According to transition-state theory on r²SCAN+rVV10, the reaction Si-H + HCl → Si-Cl + H2 of one molecule with one Si-H bond in amorphous SiCN:H dielectric whose H atomic fraction is 21% (represented by Si<sub>46</sub>N<sub>32</sub>C<sub>26</sub>H<sub>28</sub>) (for cleavage of one typical Si–H bond of length 1.49 Å, Si center bound to 1 H, 1 N and 2 C, departing H bound to 1 Si) (remark: not checked against measurements; the glass is a bond-switching model; other bonds change too; this glass's gap and easiest reactions may be those of defects; may be several orders of magnitude too high; no tunnelling or back reaction) has a decadic logarithm of the rate coefficient in s⁻¹ for a molecule in the site neighbouring the bond at 25 °C of 4.0 and a base-10 logarithm of the per-bond reaction rate in s⁻¹ under equilibrium with the gas phase (p = 1 bar, T = 25 °C) of -16.7.
At the PBEsol ΔSCF on r²SCAN+rVV10 geometries level, a Br atom (bonded to Ti, and to Ti of the surface; Br-Ti 2.52 Å, Br-surface Ti 2.58 Å; one of 2 alike) of intact adsorbed TiBr4 on bare C54-TiSi2(001) (coverage 0.64 per nm²) (remark: its lab check passed, but had no case like this; the thin slab distorts; the surface is metastable, as it has a lower form; partly dissociated, with a bond stretched by over 18%) shows a BE(Br 3d5/2) relative to the Fermi edge with single-line experimental calibration of 69.49 eV.
According to PBEsol ΔSCF on r²SCAN+rVV10 geometries, a surface O atom (bonded to H and Si, and to Ni of the adsorbate; 0.1 Å below the adsorbate-free surface's top heavy atom) beside the adsorbed product of the step O-H* + Ni(acac)2 → O-Ni(acac)* + Hacac on SiO<sub>2</sub>(101) (α-cristobalite, single SiOH: 4.9 nm⁻²) (coverage 0.61 × 10¹⁴ cm⁻²) (remark: its lab check passed, but had no case like this; the product may have lower forms) has an E<sub>B</sub>(O 1s) (adsorbate-free surface E<sub>vac</sub> = 0, calibrated to one experimental line) of 539.17 eV and a ΔBE(O 1s) vs. the substrate peak of 1.22 eV.
At the PBEsol on HSE06 geometries level, As<sub>Ga</sub>-Be<sub>Ga</sub> in GaAs (q = 0, S = 1/2, approximate Cs symmetry) shows a spin population summed over all As atoms of 0.81 electrons, a spin population summed over all Be atoms of 0.01 electrons and a spin population summed over all Ga atoms of 0.18 electrons.
According to r2SCAN, B<sub>C</sub>-O<sub>C</sub> in 4H-SiC (4H polytype, charge 0, Cs symmetry, atom: the defect's B, with 4 Si as neighbours) has a largest wavenumber from the one-atom partial Hessian (rest of the lattice frozen) of 843 cm⁻¹, a single-atom vibrational frequency along the axis of intermediate stiffness with all other atoms frozen of 817 cm⁻¹ and an Einstein wavenumber along the softest principal axis (all other atoms fixed) of 734 cm⁻¹.
At the transition-state theory on RPBE with PBEsol's prefactor level, an isolated Co adatom on a pseudomorphic Ir monolayer on Rh(111) (remark: not checked against measurements; the added element's arrangement is assumed) shows a jump rate per path along the easiest diffusion direction at 25 °C of 1.8e+09 s⁻¹, a jump rate per path along the easiest diffusion direction at 100 °C of 8.3e+09 s⁻¹, a jump rate per path along the easiest diffusion direction at 250 °C of 4.7e+10 s⁻¹ and a jump rate per path along the easiest diffusion direction at 400 °C of 1.2e+11 s⁻¹.
At the PBEsol level, Mg in the Σ5 (001) twist grain boundary of FCC Ir (one impurity atom per 0.74 nm²) (remark: only its sign in r2SCAN was checked against measurements) shows a ΔW<sub>sep</sub> per solute atom (Rice-Wang), as-cleaved solute site, negative for embrittlement of -0.54 eV.
According to ωB97X-D3(BJ), the encounter complex for gas-phase conversion of Ti(C<sub>2</sub>H<sub>5</sub>)F<sub>3</sub> and Zn(C<sub>2</sub>H<sub>5</sub>)<sub>2</sub> into Ti(C<sub>2</sub>H<sub>5</sub>)<sub>2</sub>F<sub>2</sub> and Zn(C<sub>2</sub>H<sub>5</sub>)F by ligand exchange (singlet state) has a zinc–fluorine distance for the bond that the reaction forms of 2.77 angstrom and a Mayer bond order of the new Zn–F bond made by the reaction of 0.04.
According to rev-vdW-DF2//r²SCAN+rVV10, the ligand transfer F* + AlH(CH3)2 → H* + AlF(CH3)2, which hands H to a top Ga atom (originally bonded to 3 F and 2 O) on fluorinated β-Ga2O3(010), with 11.6 F per nm² (1.37 nm² cell) (remark: r2SCAN+rVV10 missed its lab check on barriers; a lower path may exist; a more strongly bound state lies off this path; the surface is metastable, as it has a lower form) has a maximum energy climb along the path through desorption, from any state to a later one of 1.22 eV.
At the r²SCAN on HSE06 geometries level, Si<sub>Al</sub>-Zr<sub>Al</sub> in AlN (charge +1, spin 1/2, about C1 symmetry, nucleus: Al with 4 N at 1.86 to 1.95 Å, 3.27 Å from the atom with the most spin) shows an atomic spin population (Voronoi partitioning) of 0.011 electrons.
According to rev-vdW-DF2, the band of the O-H stretch of OH bonded to three Ti (4 modes per cell) on O-terminated TiN(111) (a full O layer at the next N sites) with H on 1/3 of the O atoms (lateral cell size 0.9 nm²) (remark: not checked against measurements; an idealized termination) has a surface-normal component of the infrared intensity per cell of 140 km/mol.
At the r²SCAN+rVV10 level, the etch step *NH2 + *NH → *N + NH3(g) (NH3 forming from NH2 and a neighbouring NH; once the site has reacted with 3 HBr) on bare GaN(10-10) (0.99 nm² cell) (remark: not checked against measurements; a better way to the gas may need less; includes a rearrangement after desorption) shows an energy required to desorb the volatile reaction product of 1.36 eV.
According to r2SCAN, amorphous AlN with one added Ni atom (charge state +1, averaged over cells) (remark: a learned potential made the glass) has a Bader charge of Ni at the transition state of migration of 0.25 e, a total spin moment at the transition state (TS) of the hop of 1 μB, a closest-atom distance from Ni in the transition-state configuration for migration of 1.90 angstrom and a strain energy of the amorphous host at the migration saddle point of 2.72 eV.
At the HISS level, a B<sub>i</sub> center in cubic diamond (C) (μ<sub>tot</sub>(q = -1) = 0 μB, μ<sub>tot</sub>(q = -2) = 1 μB, q = -1 in a metastable atomic configuration) (remark: the same atoms are lower as another defect; this method missed its lab check) shows a transition level ε(1-/2-) measured from the VBM of 5.24 eV and a transition level ε(1-/2-) measured down from the CBM of 0.78 eV.
According to rev-vdW-DF2//r²SCAN+rVV10, the reaction O(surface) + Br2(g) → 2 Br(surface) + 1/2 O2(g) on tetragonal SrTiO<sub>3</sub>(001) with a SrO top layer, originally bare, after O-to-Br substitution of 5.0 O per nm² at 2 Br per replaced O (lateral cell area of 1.21 nm²) (remark: not checked against measurements; a rebuilt layer, which a real surface needn't reach) has a mean differential reaction energy over the range from zero to this coverage of -0.72 eV.
At the ωB97X-D3(BJ) level, gaseous Al(CH3C(O)O)(C2H5)2 shows an electric dipole moment of 2.07 D.
According to HSE06 on r²SCAN+rVV10 geometries, a freestanding HfO<sub>2</sub> membrane with (101) faces and 8 cation layers, derived from the polar oIII polymorph (Pca2_1) (ε<sub>biaxial</sub> = -1.5%, bare slab, polar axis ∥ [001]) (remark: not checked against measurements) has a bulk energy change from the unstrained monoclinic (P21/c) phase to the parent crystal at the slab's strain of 95.0 meV per cation.
According to rev-vdW-DF2, the reaction CoCp2* → Co(cyclo[CCHCHCHCH])(Cp)* + H* on Co/Si-terminated CoSi(100) precovered with 6.4 Cl per nm² (simulation cell of 1.56 nm² in the surface plane) has a C-H separation at the saddle point for the dissociating bond of 1.88 angstrom, a magnitude of the imaginary vibrational wavenumber at the saddle point, slab kept rigid of 457 cm⁻¹, a total net Bader charge of the adsorbed species in the TS geometry of 0.43 e and an E<sub>ZPE</sub>(TS) − E<sub>ZPE</sub>(IS) of -0.16 eV.
At the RPBE ΔSCF on r²SCAN+rVV10 geometries level, a C atom (bonded to 3 H and C; one of 2 alike) of intact adsorbed SiH3(NEt2) on clean Cu(111) (coverage 1.14 × 10¹⁴ cm⁻²) (remark: its lab check passed, but had no case like this; the hole is probably overscreened in this small cell) shows a BE(C 1s) relative to the Fermi edge with single-line experimental calibration of 284.87 eV.
At the LDA on r²SCAN+rVV10 geometries level, (0001)-oriented wurtzite Al<sub>0.67</sub>Sc<sub>0.33</sub>N between short-circuited titanium-terminated TiN(111) electrodes (8 cation planes thick, ordered alloy with zigzag chains of the rarer cation, rock-salt TiN strained to fit the film, single domain, with 1/3 O added for each outermost cation at its top interface, polarized away from the top interface) (remark: not checked against measurements; the electrode is strained by up to 5.6%; an interface reacted; includes any change in the interface's reconstruction) shows a ΔE vs. stoichiometric interface (ref. O<sub>2</sub>, 0 K, no correction) of -4.72 eV per O added.
At the r2SCAN level, the 17 non-hydroxyl O atoms (those within 4 Å of the defect) at an O vacancy holding two H (charge +2; as one H on metal and a hydroxyl; the missing O was bonded to 3 In; nearest metals In at 2.2 Å, In at 2.3 Å, In at 2.4 Å, In at 3.2 Å and In at 3.2 Å) in am-In<sub>2</sub>O<sub>3</sub> (remark: not checked against measurements; a learned potential made the glass; without the cell's charged background, about 0.2 eV higher per unit of positive charge) shows an initial-state contribution to the mean oxygen 1s binding-energy shift from the same atoms in the absence of the defect of 0.21 eV.
At the ωB97M-V/SMD//B3LYP-D4 with no outer waters level, the aqueous conversion of [Mn(HSO4)(H2O)5]⁺ (octahedral, sextet, ligand bound by 1 sulfuryl O, protonated at sulfuryl O) to [Mn(HSO4)(H2O)4]⁺ (octahedral, sextet, ligand bound by 2 sulfuryl O, protonated at sulfuryl O) (balanced by liquid water; ligand, in any protonation state: sulfate) (remark: not checked against measurements) shows a standard Gibbs free energy change at 25 °C of 15.8 kJ/mol.
At the r2SCAN level, an O atom (bonded to 3 Ga; 3.46 Å from the defect) at interstitial H (charge -1; as a hydroxyl; nearest metals Ga at 2.3 Å, Ga at 2.8 Å, Ga at 2.8 Å, Ga at 2.8 Å and Ga at 3.2 Å) in amorphous InGaO_x (In/Ga = 1/5) (remark: not checked against measurements; a learned potential made the glass; the structure isn't a minimum in HSE06; metals trap two of the electrons, and in HSE06 such forms are almost never as stable as charge +1; without the cell's charged background, about 0.2 eV higher per unit of positive charge; with the core hole its sign may differ) shows a ΔE<sub>B</sub>(O 1s, initial state) with respect to the pristine-film O average of 0.37 eV and an O 1s BE shift (initial state only, same atom, defective minus pristine) of -0.20 eV.
At the HISS level, a F<sub>i</sub> center in fluorite CaF<sub>2</sub> (overall spin moment 1 μB when the defect charge is 0, 0 μB when it is -1) (remark: the carrier changes its orbital on the way; such barriers missed their lab check, and real ones can be far lower) shows an electron capture barrier E<sub>b</sub> (classical, CCD, initial charge state q = 0) of 1.81 eV and a Marcus activation energy for hole capture by the defect in charge state -1 of 0.00 eV.
At the r²SCAN+rVV10 on rev-vdW-DF2 geometries level, an ordered monolayer of the silanetriol C11H24O3Si (O-H* + R-Si(OH)3 → O-Si(OH)2R* + H2O, R = undec-10-enyl) on hydroxyl-terminated α-Al<sub>2</sub>O<sub>3</sub>(0001) (bridging OH, 15.3 nm⁻²) (remark: this kind of calculation missed its lab check; the silanes aren't cross-linked) shows a surface coverage giving the lowest energy per molecule, out of 3.41 and 5.11 of 3.41 molecules/nm².
At the PBE0-D3(BJ)/SMD//B3LYP-D4 level, Ge-Si bond breaking by acid hydrolysis (H<sub>3</sub>O⁺, aqueous) in the GeH<sub>3</sub>-SiH<sub>3</sub> cluster model of SiGe (+3 explicit H2O, [etchant] = 1 mol/L, alternative to the lowest-barrier path, dissociative) (remark: this method missed its lab check; rough, as a constrained structure stands in for a saddle; ωB97M-V's barriers for Ge and SiGe are far above those from measured etch rates) shows a ΔG‡ at 25 °C (maximum rise in G from the reactants or any prior minimum) of 202.4 kJ/mol.
According to r2SCAN, an O atom (bonded to 2 In and 1 Zn at 1.94 to 2.21 Å) in amorphous In-Zn oxide (In:Zn = 1:1) (defect-free, quenched sample 6) (remark: such values missed their lab check; a learned potential made the glass) has a ¹⁷O NMR quadrupolar coupling parameter C_Q of 4.20 MHz and an EFG asymmetry parameter η of 0.51.
At the r²SCAN ΔSCF on r²SCAN+rVV10 geometries level, a C atom (in C5HF6O2; bonded to 3 F and C; one of 2 alike) of reacted hexafluoroacetylacetone (enol) (split into C5HF6O2 (on Ta) and H (on Ta)) on bare θ-TaN(0001), ending in Ta (coverage 1.12 per nm²) (remark: its lab check passed, but had no case like this; the surface is metastable, as it has a lower form; other products may be lower) shows a BE(C 1s) relative to the Fermi edge with single-line experimental calibration of 291.46 eV.
According to a mean-field microkinetic model on RPBE//rev-vdW-DF2 (worse than guessing on published processes), thermal ALD of Pt on Pt(111) from Pt(CH3)2(cod), then H2O2 (doses: 10 Pa for 2 s then 100 Pa for 10 s, with 5 s purges, cod: 1,5-cyclooctadiene) (remark: this model missed its lab check; the precursor already loosens a ligand as it lands; the model has no sink for the precursor's carbon, so any that stays limits growth; saturation is unsure, as dense layers rebuild the surface; etching; that may be false, as this functional puts deposition too far uphill; etching may be this functional's error) has a net Pt deposition per ALD cycle at 300 °C of -1.2 atoms/nm² and a net Pt deposition per ALD cycle at 400 °C of -7.5 atoms/nm².
At the HSE06 ΔSCF on r²SCAN geometries level, an O atom (of a hydroxyl; neighbours Ga at 1.86 Å (which has 4 O), In at 2.11 Å (6 O); H at 1.023 Å; 1.02 Å from the defect) at interstitial H (charge +1; as a hydroxyl; nearest metals Ga at 2.3 Å, In at 2.6 Å, In at 2.7 Å, In at 2.9 Å and In at 2.9 Å) in a-InGaZnO (In:Ga:Zn = 2:3:1) (remark: a learned potential made the glass; without the cell's charged background, about 0.2 eV higher per unit of positive charge) shows an O 1s binding energy relative to the average for oxygen in the defect-free film of 0.89 eV.
According to r²SCAN on HSE06 geometries, a Cr<sub>Zr</sub> center in monoclinic ZrO<sub>2</sub> (P2<sub>1</sub>/c, No. 14) (charge -1, spin 3/2, about C1 symmetry, nucleus: O with 1 Cr at 2.05 Å and 2 Zr at 2.06 to 2.14 Å, 2.05 Å from the atom with the most spin) (remark: in a test radical the isotropic part was over 25% off the all-electron value) has an isotropic hyperfine interaction with the oxygen-17 nucleus of 1.60 MHz and a uniaxial hyperfine constant b of the oxygen-17 nucleus (A∥ = a + 2b) of 1.12 MHz.
According to r2SCAN, an O atom (bonded to 1 In and 3 Zn; 3.34 Å from the defect) at an O vacancy holding one H (charge -1; as H on metal; the missing O was bonded to 1 Ga and 3 Zn; nearest metals Zn at 1.7 Å, Ga at 2.1 Å, Zn at 2.5 Å, Zn at 2.8 Å and In at 2.8 Å) in a-InGaZnO (In:Ga:Zn = 2:1:2) (remark: not checked against measurements; a learned potential made the glass; it may ionize in a larger cell; metals trap two of the electrons, and in HSE06 such forms are almost never as stable as charge +1; without the cell's charged background, about 0.2 eV higher per unit of positive charge; with the core hole its sign may differ) has a ΔE<sub>B</sub>(O 1s, initial state) with respect to the pristine-film O average of 0.20 eV and an O 1s BE shift (initial state only, same atom, defective minus pristine) of 0.03 eV.